First-principles data

| Compound | Symmetry | Case | Method | Computed energy band gap [eV] |
|---|---|---|---|---|
| W2CSi | R-3m | under 3 GPa | PBEsol | 0.00 |